Computed values

MoReS4, sheet | DFT-r2SCAN | workfunction 4.60 eV
ordered Mo0.75W0.25Te2, sheet | revPBE | workfunction 4.33 eV
PtZrSe3Te, sheet, +2% biaxial strain in its plane | DFT-PBEsol | workfunction 4.66 eV
TaHfSe4, sheet, -2% biaxial strain in its plane | DFT-PBE | workfunction 4.84 eV
NbSSe, sheet | DFT-PBE (remark: doubtful) | workfunction 5.63 eV
GeSSe, sheet | DFT-PBEsol (remark: doubtful) | workfunction 5.87 eV
PdTa2S6, sheet, +0.8% biaxial strain in its plane | DFT-PBE | workfunction 5.48 eV
In2ZnTe4, sheet | PBE+D3 (remark: doubtful) | workfunction 5.74 eV
VSeTe, sheet | HSE03 (remark: doubtful: this k-mesh is coarse for a metal) | workfunction 4.98 eV
CrSbS3, sheet, -1.2% biaxial strain in its plane | DFT (LDA) (remark: doubtful) | workfunction 5.26 eV
MoTaSe4, sheet | DFT-PBE | workfunction 5.41 eV
SnMoS4, sheet | DFT-PBE | workfunction 5.67 eV
VWSSe3, sheet | DFT-r2SCAN (remark: doubtful) | workfunction 5.41 eV
ReMoSe4, sheet | DFT (LDA) | workfunction 4.52 eV
WVS4, sheet, +1.6% biaxial strain in its plane | DFT-r2SCAN | workfunction 6.05 eV
NbVS4, sheet, +2% biaxial strain in its plane | DFT (LDA) | workfunction 6.32 eV